[rev-vdW-DF2//r2SCAN+rVV10] atomic Cl adsorbed on α-quartz SiO2(10-10) with 7.6 vicinal silanols per nm², coverage of 0.76 nm⁻² (remark: the same calculation in r2SCAN+rVV10 missed its lab check): adsorption energy (negative if bound) = -0.52 eV, adsorption energy (against half a free Cl2 molecule) = 0.89 eV